hybrid DFT (HSE06) run on trigonal RbTlRhF6 in P312 finished: sizes of the largest moments within atomic spheres (Rh) = 0.25 μB, sizes of the largest moments within atomic spheres (Tl) = 0.17 μB
DFT (r2SCAN) run on NbVNi2 in P4/mmm finished: field gradient Vzz (Nb) = -3.21 ×10²¹ V/m², field gradient's asymmetry (Nb) = 0.00, quadrupole coupling size (Nb) = 24.8 MHz, highest NQR line (Nb) = 4.14 MHz, field gradient Vzz (V) = 0.67 ×10²¹ V/m², field gradient's asymmetry (V) = 0.00
DFT (r2SCAN) run on Zr9Ta4Pt in P63/mmc finished: plasma frequency = 1.80 eV, rms Fermi velocity = 1.51 ×10⁵ m/s, resistivity times mean free path = 25.7 ×10⁻¹⁶ Ω m², lowest plasma frequency = 1.52 eV, highest plasma frequency = 2.25 eV, resistivity times mean free path along best axis = 17.7 ×10⁻¹⁶ Ω m²
DFT (r2SCAN) run on triclinic Li2CuPdCl6 in P1 finished: magnetic moment = 0.00 μB per atom